optB88-vdW run on Al2Hf3In3 [P-62m, hexagonal] finished: density of electronic states g(E) within roughly 0.2 eV on either side of the Fermi level = 0.494 states/eV per atom
HISS run on Sc4Sb2AsTe [Cmmm], on the lattice of Sc4Bi2AsTe finished: density of electronic states g(E) within roughly 0.2 eV on either side of the Fermi level = 0.286 states/eV per atom
DFT (r2SCAN) run on CuNbRhRu [Pmmm, orthorhombic], keeping the NbRuNiCu lattice finished: density of electronic states g(E) within roughly 0.2 eV on either side of the Fermi level = 0.862 states/eV per atom, avg. Fermi velocity v_F = 2.921 10⁵ m/s, polarization-averaged intraband plasma energy = 4.661 eV, orientationally averaged ρλ figure of merit = 8.888 10⁻¹⁶ Ω m²
rSCAN run on HfAgSi [P-6m2] finished: density of electronic states g(E) within roughly 0.2 eV on either side of the Fermi level = 0.477 states/eV per atom, avg. Fermi velocity v_F = 3.138 10⁵ m/s
r²SCAN+rVV10 run on AsB4N2P [Pm, monoclinic], at 3 gigapascals finished: density of electronic states g(E) within roughly 0.2 eV on either side of the Fermi level = 0.016 states/eV per atom
r²SCAN-L run on SrPd2In [P63/mmc], +1% uniaxial strain along [11-20] finished: density of electronic states g(E) within roughly 0.2 eV on either side of the Fermi level = 0.480 states/eV per atom
r²SCAN-L run on rock salt tantalum carbide finished: density of electronic states g(E) within roughly 0.2 eV on either side of the Fermi level = 0.319 states/eV per atom, avg. Fermi velocity v_F = 9.387 10⁵ m/s
rVV10 run on CuO2SSi [Pmc2_1, orthorhombic] finished: density of electronic states g(E) within roughly 0.2 eV on either side of the Fermi level = 0.342 states/eV per atom, spin polarization near the Fermi level = -58.97 %
HSE06+D3(BJ) run on NbSSe3W [P3m1, trigonal] finished: density of electronic states g(E) within roughly 0.2 eV on either side of the Fermi level = 0.336 states/eV per atom, polycrystalline shear modulus in the Voigt-Reuss-Hill approximation = 44.73 GPa, Hill Young's modulus E_H = 109.9 GPa, C11 = 208.3 GPa, C12 = 55.11 GPa, C13 = 13.65 GPa
mBEEF run on AsGaTi [P4/nmm, tetragonal] finished: density of electronic states g(E) within roughly 0.2 eV on either side of the Fermi level = 0.648 states/eV per atom
r²SCAN+rVV10 run on MnPbY [P6_3/mmc, hexagonal] finished: density of electronic states g(E) within roughly 0.2 eV on either side of the Fermi level = 0.877 states/eV per atom, spin polarization near the Fermi level = -54.73 %, largest single-site spin moment (m_max) = 4.172 μ_B
optPBE-vdW run on LaPd2 [Fd-3m, cubic] finished: density of electronic states g(E) within roughly 0.2 eV on either side of the Fermi level = 0.459 states/eV per atom
SG4 run on AuTe2Ti6 [P-62m, hexagonal] (remark: doubtful: the average over energy may be far from the value at the Fermi level itself, and can even change the other way) finished: density of electronic states g(E) within roughly 0.2 eV on either side of the Fermi level = 0.840 states/eV per atom
MS-B86bl run on niobium monosulfide [P-6m2, hexagonal], -2% biaxial strain parallel to (10-10) finished: density of electronic states g(E) within roughly 0.2 eV on either side of the Fermi level = 0.580 states/eV per atom, avg. Fermi velocity v_F = 5.981 10⁵ m/s, total energy per atom referenced to zero strain = 14.47 meV per atom, mean in-plane stress (negative in compression) = -7.449 GPa
hybrid DFT (HSE06) run on AgInLaSr [F-43m, cubic] finished: density of electronic states g(E) within roughly 0.2 eV on either side of the Fermi level = 0.592 states/eV per atom, avg. Fermi velocity v_F = 5.067 10⁵ m/s
DFT (r2SCAN) run on CuRhScSi [F-43m, cubic] finished: density of electronic states g(E) within roughly 0.2 eV on either side of the Fermi level = 0.495 states/eV per atom, avg. Fermi velocity v_F = 4.582 10⁵ m/s, polarization-averaged intraband plasma energy = 4.466 eV, orientationally averaged ρλ figure of merit = 11.85 10⁻¹⁶ Ω m²
PBEsol+SOC run on PtRh [R-3m, rhombohedral] finished: density of electronic states g(E) within roughly 0.2 eV on either side of the Fermi level = 1.594 states/eV per atom
WC run on Hf4RhZn [P4/mmm, tetragonal], +1% biaxial strain parallel to (001) finished: density of electronic states g(E) within roughly 0.2 eV on either side of the Fermi level = 0.619 states/eV per atom
DFT (r2SCAN) run on GeSnSr2Zn2 [P-6m2, hexagonal] finished: density of electronic states g(E) within roughly 0.2 eV on either side of the Fermi level = 0.215 states/eV per atom, polycrystalline shear modulus in the Voigt-Reuss-Hill approximation = 34.37 GPa, Hill Young's modulus E_H = 82.75 GPa, C11 = 114.3 GPa, C12 = 24.54 GPa, C13 = 25.69 GPa
DFT-PBEsol run on ordered Sn0.8Ge0.1Si0.1 [I-4, tetragonal] finished: density of electronic states g(E) within roughly 0.2 eV on either side of the Fermi level = 0.035 states/eV per atom
rSCAN run on AgBa2Sr2 [P4/mmm, tetragonal], keeping the Ba2Sr2Cu lattice finished: density of electronic states g(E) within roughly 0.2 eV on either side of the Fermi level = 0.944 states/eV per atom
hybrid DFT (HSE06) run on Au4V [I4/mmm, tetragonal], -3% biaxial strain parallel to (001) finished: density of electronic states g(E) within roughly 0.2 eV on either side of the Fermi level = 0.429 states/eV per atom, mean in-plane stress (negative in compression) = -4.354 GPa
hybrid DFT (HSE06) run on CuInTiZn [Pmmm, orthorhombic] (remark: doubtful: it relaxed to a cell whose proportions differ from the given one's by over 8%) finished: density of electronic states g(E) within roughly 0.2 eV on either side of the Fermi level = 0.507 states/eV per atom, avg. Fermi velocity v_F = 4.850 10⁵ m/s, polycrystalline shear modulus in the Voigt-Reuss-Hill approximation = 46.34 GPa, Hill Young's modulus E_H = 121.0 GPa, polycrystalline Poisson's ratio ν (Hill average) = 0.305, longitudinal sound velocity v_l (polycrystalline) = 4.709 km s⁻¹
DFT (r2SCAN) run on Ba2BrSb [P4/mmm, tetragonal] finished: density of electronic states g(E) within roughly 0.2 eV on either side of the Fermi level = 0.052 states/eV per atom
DFT (LDA) run on In2NAs [P-4m2], -1.6% biaxial strain in the (001) plane finished: density of electronic states g(E) within roughly 0.2 eV on either side of the Fermi level = 0.222 states/eV per atom, avg. Fermi velocity v_F = 3.138 10⁵ m/s, total energy per atom referenced to zero strain = 3.581 meV per atom, mean in-plane stress (negative in compression) = -1.605 GPa
DFT (LDA) run on VPbO2 [R-3m], -2% uniaxial strain along [11-20] finished: density of electronic states g(E) within roughly 0.2 eV on either side of the Fermi level = 0.897 states/eV per atom, avg. Fermi velocity v_F = 2.304 10⁵ m/s, spin polarization near the Fermi level = 89.18 %, largest single-site spin moment (m_max) = 1.661 μ_B
BEEF-vdW run on niobium digermanide [I4/mmm, tetragonal] finished: density of electronic states g(E) within roughly 0.2 eV on either side of the Fermi level = 0.324 states/eV per atom, avg. Fermi velocity v_F = 6.710 10⁵ m/s
rVV10 run on Ag2GaInTi2 [P-6m2, hexagonal] finished: density of electronic states g(E) within roughly 0.2 eV on either side of the Fermi level = 0.959 states/eV per atom
DFT-PBEsol run on CdMg4Rh [P4/mmm, tetragonal] finished: density of electronic states g(E) within roughly 0.2 eV on either side of the Fermi level = 0.358 states/eV per atom
DFT (r2SCAN) run on AsB3N2 [P3m1, trigonal], at 6 gigapascals finished: density of electronic states g(E) within roughly 0.2 eV on either side of the Fermi level = 0.075 states/eV per atom, polarization-averaged intraband plasma energy = 3.244 eV, bare in-plane plasma frequency ω_p,ab = 3.542 eV, Drude ħω_p (c-axis component) = 2.547 eV, orientationally averaged ρλ figure of merit = 31.48 10⁻¹⁶ Ω m², resistivity–mean free path product in the basal plane = 27.20 10⁻¹⁶ Ω m²
rVV10 run on In2Se2SnTe2 [R3m, rhombohedral] finished: density of electronic states g(E) within roughly 0.2 eV on either side of the Fermi level = 0.259 states/eV per atom
WC run on CuMg2Sr [R3m, rhombohedral] finished: density of electronic states g(E) within roughly 0.2 eV on either side of the Fermi level = 0.655 states/eV per atom, avg. Fermi velocity v_F = 5.656 10⁵ m/s